Simulation summary

Formula; Space group; Functional; Result
rhombohedral LuYMgSnO6; R3, no. 146; an optimally tuned hybrid (PBE-based, with a spin-orbit correction); theoretical excess of the least direct gap over the band gap, by the optimally tuned hybrid 0.12 eV
tetragonal barium oxide (BaO); P4_2/mnm, no. 136; an optimally tuned hybrid (PBE-based, with a spin-orbit correction); theoretical excess of the least direct gap over the band gap, by the optimally tuned hybrid 0.27 eV
tetragonal magnesium telluride (MgTe); P4_2/mnm, no. 136; an optimally tuned hybrid (PBE-based, with a spin-orbit correction); theoretical excess of the least direct gap over the band gap, by the optimally tuned hybrid 0.00 eV
tetragonal potassium cyanide (KCN); P4/mmm, no. 123; an optimally tuned hybrid (PBE-based); "theoretical excess of the least direct gap over the band gap, by the optimally tuned hybrid 0.03 eV; tuned share of exact exchange at short range 42.3 %; spread of the Wannier function that it's tuned on 4.66 Å²"
chalcopyrite lithium gallium telluride; -; an optimally tuned hybrid (PBE-based, with a spin-orbit correction); theoretical excess of the least direct gap over the band gap, by the optimally tuned hybrid 0.11 eV
orthorhombic thallium lead iodide (TlPbI3); Cmcm, no. 63; an optimally tuned hybrid (PBE-based, with a spin-orbit correction); theoretical excess of the least direct gap over the band gap, by the optimally tuned hybrid 0.00 eV
trigonal RbK2Na6Sb3; P-3m1, no. 164; an optimally tuned hybrid (PBE-based, with a spin-orbit correction); theoretical excess of the least direct gap over the band gap, by the optimally tuned hybrid 0.00 eV